Calculations on Si: the Si(001) surface with 1 B, 1 Ge and 1 Si added, structure 4c62e3 with r²SCAN yield an energy from the start of -0.14 eV.